With DFT (LDA), we obtain for Li substituting for Pb (next to 6 Se) in Pb5Se2Te3 (C2/m) (1 in 15) (remark: doubtful: it includes the strain energy of another functional's geometry) a substitution energy of -0.44 eV.

Calculations on the monoclinic In2Sn(001) surface (C2/m) (film 6.5 angstroms in thickness) with DFT-PBEsol yield an electron work function of 4.27 eV.